Calculated properties

- Si(110) surface with all other sites capped by H, band of the bend of SiH bonded to three Si (4 modes per cell) at the reacting site before the step Si2H5* → SiH* + SiH4(g) (at two bonded surface atoms (Si-Si2H5 and Si-H)), 1.3 nm² cell: PBEsol harmonic wavenumber (intensity-weighted mean) 589 cm-1